PBEsol gives fcc Rh symmetric tilt Σ5 (310)/[001] GB with F solute (one solute atom per 0.91 nm²) (remark: only its sign in r2SCAN was checked against measurements) a free-surface minus interface segregation energy per solute atom (Rice-Wang, negative = embrittling), with the most stable site on either fracture surface of -2.83 eV.
RPBE predicts that P at the coincidence boundary between Ru (0001) and WC-prototype TaN (0001) terminated by Ta (one solute atom per 1.01 nm², matched at 16:13 surface cells, rotated by 13.9°, TaN strained by 2.2% and 2.2%) (remark: the same calculation in r2SCAN missed its lab check; an idealized interface, with no sites tried inside the TaN; the conductor would break within itself first) has a Rice-Wang ΔW_sep per solute, solute retained on the cleaved TaN surface (< 0 embrittling) of -1.71 eV.
PBEsol gives Co substituting for Ni at the (110) twin boundary in MnP-type NiSi (one solute atom per 0.68 nm²) (remark: not checked against measurements; the fracture surfaces are metastable) a Rice-Wang change in work of separation per solute atom, solute left in its as-cleaved position (negative if embrittling) of 0.49 eV.
PBEsol predicts that Mn replacing Al at the (101)[010] STGB in θ-CuAl2 (one solute atom per 0.92 nm²) (remark: not checked against measurements; a lower structure of the clean boundary exists) has a free-surface minus interface segregation energy per solute atom (Rice-Wang, negative = embrittling), with the most stable site on either fracture surface of 0.07 eV.
RPBE predicts that S on the Ru site at the coincidence interface between RuAl(110) and Ti-terminated TiN(111) (one solute atom per 1.64 nm², matched at 13:21 surface cells, rotated by 11.3°, TiN strained by 1.7% and -1.2%) (remark: the same calculation in r2SCAN missed its lab check; an idealized interface, with no sites tried inside the TiN; the conductor would break within itself first) has a Rice-Wang ΔW_sep per solute, solute retained on the cleaved RuAl surface (< 0 embrittling) of -1.37 eV.
r2SCAN predicts that Cu at the Σ11 (113)[1-10] symmetric tilt grain boundary of fcc Ir (one solute atom per 0.86 nm²) (remark: only its sign was checked against measurements) has a free-surface minus interface segregation energy per solute atom (Rice-Wang, negative = embrittling), with the most stable site on either fracture surface of -0.68 eV and a ΔW_sep per unit area with the solute on its preferred fracture surface, at the most stable site of -0.13 J/m2.
PBEsol predicts that B at the coincidence boundary between Ir (111) and Ti (0001) (one solute atom per 1.02 nm², matched at 16:13 surface cells, rotated by 13.9°, Ti strained by 2.7% and 2.7%) (remark: the same calculation in r2SCAN missed its lab check; an idealized interface, with no sites tried inside the Ti; the interface's composition is only metastable; the conductor would break within itself first) has a Rice-Wang embrittlement energy per solute atom, signed negative for embrittlers and positive for cohesion enhancers, solute ending up on the Ti fracture surface of 0.26 eV.
r2SCAN gives Ta at the coincidence interface of Ru(0001) with Al-terminated α-Al2O3(0001) (one solute atom per 0.76 nm², matched at 3:1 surface cells, rotated by 30°, Al2O3 strained by -1.6% and -1.6%) (remark: this method missed its lab check; an idealized interface, with no sites tried inside the Al2O3; the cell's two interfaces act on each other across the thin layer; a lower structure may exist; a lower, rearranged form isn't counted) a Rice-Wang embrittlement energy per solute atom, signed negative for embrittlers and positive for cohesion enhancers, solute ending up on the Ru fracture surface of 0.05 eV and a change in the Griffith work of interfacial separation due to the solute (solute on the Ru fracture surface) of 0.01 J/m2.
r2SCAN predicts that the Σ3 (112)[1-10] symmetric tilt CSL boundary in CsCl-type NiAl with Al substituted by P (one solute atom per 0.80 nm²) (remark: not checked against measurements) has a free-surface minus interface segregation energy per solute atom (Rice-Wang, negative = embrittling), with the most stable site on either fracture surface of -1.35 eV, a ΔW_sep per unit area with the solute on its preferred fracture surface, at the most stable site of -0.27 J/m2 and a surface segregation energy from a substitutional site in bulk NiAl, solute at its most stable site on either fracture surface (negative if bound) of -1.74 eV.
RPBE predicts that Ta at the coincidence interface of Mo(110) with Ta-terminated WC-type TaN(0001) (one solute atom per 1.05 nm², matched at 15:14 surface cells, rotated by 0.4°, TaN strained by 1.4% and -0.7%) (remark: the same calculation in r2SCAN missed its lab check; an idealized interface, with no sites tried inside the TaN) has a Rice-Wang ΔW_sep per solute, solute retained on the cleaved TaN surface (< 0 embrittling) of 1.67 eV.
PBEsol predicts that Zr at the Σ5 (310)[001] symmetric tilt grain boundary in fcc Cu (one solute atom per 0.81 nm²) (remark: only its sign in r2SCAN was checked against measurements) has a Rice-Wang change in work of separation per solute atom, solute left in its as-cleaved position (negative if embrittling) of 1.40 eV.
PBEsol predicts that S impurity at the bcc-Mo Σ13(510)[001] STGB (one solute atom per 0.76 nm²) (remark: only its sign in r2SCAN was checked against measurements) has a free-surface minus interface segregation energy per solute atom (Rice-Wang, negative = embrittling), with the most stable site on either fracture surface of -1.82 eV.